DFT results

With transition-state theory on rev-vdW-DF2//r2SCAN+rVV10, we obtain for the reaction MoCl5 → MoCl4* + Cl* at a full inhibitor layer of 1,3-dimethylimidazol-2-ylidene (bound by IMe → C5H7N2* + ½ H2; 3.4 per nm²) on bare W(110) (1.48 nm² cell, gas at 10 Pa) (remark: not checked against measurements; an unconfirmed saddle; the inhibitors move aside, over an unknown barrier; with estimated vibrations) a log10(k_rev/s⁻¹) at 400 °C of 9.6 and a log10 of the gross forward rate per site in s⁻¹ at 400 °C, not corrected for the reverse reaction of 4.1.
With transition-state theory on optB88-vdW//r2SCAN+rVV10, we obtain for the reaction C6H6N* + H2O → aniline + OH* at a full inhibitor layer of aniline (bound by aniline → C6H6N* + ½ H2; 1.9 per nm²) on bare Ru(0001) surface (supercell area 1.57 nm², p_gas = 10 Pa) (remark: r2SCAN+rVV10 missed its lab check on layers' densities and losses) a log10(k_rev/s⁻¹) at 250 °C of 12.5, an Ea,des of the gaseous product at 250 °C (Arrhenius) of 2.46 eV, a lg(k_des/s⁻¹) for gaseous product desorption, T = 250 °C of -4.0 and a log10 of the reactive sticking coefficient at 250 °C of -13.1.
With transition-state theory on rev-vdW-DF2//r2SCAN+rVV10, we obtain for the reaction MoCp2H2 → MoH2(C5H5)* + C5H5* (MoCp2H2 = bis(cyclopentadienyl)dihydridomolybdenum) on clean (100) surface of TiN (supercell area 1.16 nm², p_gas = 10 Pa) (remark: this method missed its lab check on sticking probabilities; a higher saddle may lie on the way; crowded by its periodic images) a log10(k_rev/s⁻¹) at 250 °C of 10.5.
Calculations on the reaction C3H10NSi* + H2 → C3H11NSi + H* at a full inhibitor layer of hexamethyldisilazane (bound by SiMe3(NHSiMe3) → SiC3H10N* + SiC3H9*; 1.3 per nm²) on bare Mo(110) surface (supercell area 1.54 nm², p_gas = 10 Pa) with transition-state theory on rev-vdW-DF2//r2SCAN+rVV10 (remark: r2SCAN+rVV10 missed its lab check on layers' densities and losses; a barrierless path may exist; a higher saddle may lie on the way) yield a log10(k_rev/s⁻¹) at 250 °C of 8.4 and a log10 of the reactive sticking coefficient at 250 °C of -5.9.
Calculations on the reaction [C2H3O2]* + WCl5 → Cl* + [C2H3O2]WCl4* at a full inhibitor layer of acetic acid (bound by AcOH + OH* → C2H3O2* + H2O; 5.4 per nm²) on a-Al2O3 slab with 7.2 surface OH per nm² (supercell area 1.11 nm², p_gas = 10 Pa) with transition-state theory on r2SCAN+rVV10 (remark: not checked against measurements; from a constrained structure, not a true saddle; one patch of a glass that a learned potential made; other bonds change too; the reference layer relaxed to a lower form; the slab has a lower form; with estimated vibrations) yield a log10(k_rev/s⁻¹) at 400 °C of 2.8.
With transition-state theory on optB88-vdW//r2SCAN+rVV10, we obtain for the reaction O-H* + Ru(PhEt)(Et-chd) → O-Ru(PhEt)(Et-chd·H)* (Ru(PhEt)(Et-chd) = (1-ethyl-1,4-cyclohexadiene)(ethylbenzene)ruthenium) at a full inhibitor layer of acetic acid (bound by AcOH + OH* → C2H3O2* + H2O; 0.7 per nm²) on methylated amorphous SiO2 (a model of SiOCH), with 2.8 Si-CH3 and 1.4 OH per nm² (1.45 nm² cell, gas at 10 Pa) (remark: not checked against measurements; one patch of a glass that a learned potential made; the slab may have a lower form; with estimated vibrations) a log10(k_rev/s⁻¹) at 250 °C of 5.1.